Calculated properties

Si dangling bond (backed by three Si) with added O near the interface of SiO2 on Si0.75Ge0.25(001) strained to Si, 0.8 Å into the Si0.75Ge0.25 from interface 2
functional: HSE06
remark: one site in one model; the site was built around H, so may be tight; a lower structure may be missing; the passivant also bonds to other atoms; not checked against measurements
E_pass (vs. O2 molecules, EF at Si0.75Ge0.25 midgap, exothermic if negative): -3.06 eV
passivation reaction energy (negative if exothermic) from H2O, releasing H2 (Fermi level at mid-gap of Si0.75Ge0.25): -0.44 eV

(V_N + O) near the interface of GaN(1-100) with overlying SiO2, 0.5 Å into the GaN from interface 1
functional: r2SCAN
remark: one site in one model; includes a wider rearrangement of the stack; not checked against measurements
E_pass (vs. O2 molecules, EF at GaN midgap, exothermic if negative): -4.79 eV
passivation reaction energy (negative if exothermic) from H2O, releasing H2 (Fermi level at mid-gap of GaN): -2.31 eV

Si dangling bond (backed by two Si and one O) with added O near the interface of HfO2/SiO2 on Si(001), 0.6 Å into the Si from interface 1, the upper (001) face of Si against SiO2
functional: HSE06
remark: one site in one model; the site was built around H, so may be tight; a lower structure may be missing; the passivant also bonds to other atoms; the defect moves or rebonds away from this site; not checked against measurements
passivation energy E_pass vs. molecular O2 (EF = Ev + Eg/2 of Si, exothermic if negative): -3.83 eV
ΔE_pass for H2O → H2 passivation (exothermic < 0), EF at midgap of Si: -1.22 eV